Computed values

Within DFT-HSE06, F_i-Al_Hf in baddeleyite-type HfO2 (charge -1, spin 1/2, about C1 symmetry, nucleus: F with 3 Hf at 2.12 to 2.66 Å and 3 O at 2.36 to 2.42 Å, part of the defect, 2.36 Å from the atom with the most spin) (remark: this charge is never the stable one) is found to have a net spin on the atom (in its Voronoi cell) of 0.000 electrons and a net p spin on the atom (in its PAW sphere) of 0.001 electrons.
V_N-P_Si in β-Si3N4 (charge +1, spin 1/2, on the N site with 3 Si at a mean 1.74 Å, about C1 symmetry, nucleus: P with 3 N at 1.68 Å, part of the defect and with the most spin) was studied in PBEsol on HSE06 geometries (remark: this charge is never the stable one), where its net spin on the atom (in its Voronoi cell) equals 0.263 electrons.
Within DD-PBE0 on HSE06 geometries, Cd_Si in diamond cubic Si in Fd-3m (charge -1, spin 1/2, about Cs symmetry, nucleus: Si with 4 Si at 2.35 to 2.36 Å, 6.07 Å from the atom with the most spin, mean of 2 alike) (remark: sensitive to the k-mesh) is found to have a net spin on the atom (in its Voronoi cell) of 0.026 electrons.
Within PBEsol on HSE06 geometries, W_Si in 4H-SiC (4H polytype, charge -1, spin 3/2, on the hexagonal site of Si, about C3v symmetry, nucleus: W with 4 C at 2.03 to 2.09 Å, part of the defect and with the most spin) (remark: a mean over unlike nuclei or directions) is found to have a net spin on the atom (in its Voronoi cell) of 1.409 electrons.